initial complex of TiH3Br with SiH4 on the gas-phase ligand-exchange pathway to TiH4 + SiH3Br, spin multiplicity 1; PBE0-D3(BJ)//ωB97X-D3(BJ) (remark: not checked against measurements); enthalpy at 298 K with respect to the infinitely separated reactants -49.0 kJ mol⁻¹
pre-reaction complex of the gas-phase protolysis In(CH3)2Cl + HCl → In(CH3)Cl2 + CH4, spin multiplicity 1; r2SCAN-D4//ωB97X-D3(BJ) (remark: not checked against measurements); enthalpy at 298 K with respect to the infinitely separated reactants -36.3 kJ mol⁻¹
initial complex of W(CH3)6 with AlCl3 on the gas-phase ligand-exchange pathway to W(CH3)5Cl + Al(CH3)Cl2, spin multiplicity 1; PBE0-D3(BJ)//ωB97X-D3(BJ) (remark: not checked against measurements); enthalpy at 298 K with respect to the infinitely separated reactants -62.0 kJ mol⁻¹
intermediate of the gas-phase ligand exchange Nb((CH3)3CN)(N(CH3)2)3 + BCl3 → Nb((CH3)3CN)(N(CH3)2)2Cl + BCl2N(CH3)2, spin multiplicity 1, containing both the breaking and the forming bonds; r2SCAN-D4//ωB97X-D3(BJ) (remark: not checked against measurements); enthalpy at 298 K with respect to the infinitely separated reactants -169.1 kJ mol⁻¹
product complex of the gas-phase protonolysis Nb(N(CH3)2)5 + H2O2 → Nb(N(CH3)2)4(OOH) + HN(CH3)2, spin multiplicity 1; PBE0-D3(BJ)//ωB97X-D3(BJ) (remark: not checked against measurements); enthalpy at 298 K with respect to the infinitely separated reactants -127.1 kJ mol⁻¹
product complex of the gas-phase abstraction Sc(N(CH3)2)3 + NH2 → Sc(CH3NCH2)(N(CH3)2)2 + NH3, 2S+1 = 2; r2SCAN-D4//ωB97X-D3(BJ) (remark: not checked against measurements); enthalpy at 298 K with respect to the infinitely separated reactants -198.8 kJ mol⁻¹
pre-reaction complex of the gas-phase protolysis TiCl4 + CH3SH → Ti(CH3S)Cl3 + HCl, spin multiplicity 1; PBE0-D3(BJ)//ωB97X-D3(BJ) (remark: not checked against measurements); enthalpy at 298 K with respect to the infinitely separated reactants -36.1 kJ mol⁻¹
post-reaction complex of the gas-phase protolysis TiHBr3 + H2 → TiH2Br2 + HBr, spin multiplicity 1; r2SCAN-D4//ωB97X-D3(BJ) (remark: not checked against measurements); enthalpy at 298 K with respect to the infinitely separated reactants 181.3 kJ mol⁻¹
intermediate of the gas-phase insertion Ru(CH3)Cp(CO)2 + SiF2 → Ru(SiF2CH3)Cp(CO)2, spin multiplicity 1, containing both the breaking and the forming bonds; PW6B95-D3(BJ)//ωB97X-D3(BJ) (ωB97X-V for some structures) (remark: not checked against measurements); enthalpy at 298 K with respect to the infinitely separated reactants 30.9 kJ mol⁻¹
pre-reaction complex of the gas-phase protolysis WBr5 + CH3SH → W(CH3S)Br4 + HBr, 2S+1 = 2; r2SCAN-D4//ωB97X-D3(BJ) (remark: not checked against measurements; strong spin-orbit coupling is left out); enthalpy at 298 K with respect to the infinitely separated reactants -67.7 kJ mol⁻¹
initial complex of WO2(CH3)Cl with Al(CH3)3 on the gas-phase ligand-exchange pathway to WO2(CH3)2 + Al(CH3)2Cl, spin multiplicity 1; PW6B95-D3(BJ)//ωB97X-D3(BJ) (remark: not checked against measurements); enthalpy at 298 K with respect to the infinitely separated reactants -77.0 kJ mol⁻¹
reactant complex of the gas-phase protolysis Hf(N(CH3)2)3Cp + N2H4 → Hf(N(CH3)2)3(NH2NH) + CpH, spin multiplicity 1; PW6B95-D3(BJ)//ωB97X-D3(BJ) (remark: not checked against measurements); enthalpy at 298 K with respect to the infinitely separated reactants -39.8 kJ mol⁻¹
post-reaction complex of the gas-phase protolysis Ni(CH2CHCH2)2 + PH3 → Ni(CH2CHCH2)(PH2) + CH3CHCH2, spin multiplicity 1; PBE0-D3(BJ)//ωB97X-D3(BJ) (remark: not checked against measurements); enthalpy at 298 K with respect to the infinitely separated reactants -56.6 kJ mol⁻¹
reactant complex of the gas-phase reaction HfCpCl3 + Si(OH)(OSiH3)3 → Hf(OH)Cl3 + Si(OSiH3)3(cyclo[CHCHCHCHCH]), singlet; second reactant: a molecular model of a lone silanol; surface modeled: silica; ωB97M-V//ωB97X-D3(BJ) (remark: not checked against measurements); enthalpy at 298 K with respect to the infinitely separated reactants -65.2 kJ mol⁻¹
reactant complex of the gas-phase protolysis Sc(acac)3 + HCl → Sc(acac)2Cl + Hacac, singlet; Hacac: acetylacetone (enol), acac: acetylacetonate; r2SCAN-D4//ωB97X-D3(BJ) (remark: not checked against measurements); enthalpy at 298 K with respect to the infinitely separated reactants -37.3 kJ mol⁻¹
the reactant complex of the gas-phase ligand exchange MoH2(O)Cl2 + AlH3 → MoH3(O)Cl + AlH2Cl, singlet; r2SCAN-D4//ωB97X-D3(BJ) (remark: not checked against measurements); enthalpy at 298 K with respect to the infinitely separated reactants -120.9 kJ mol⁻¹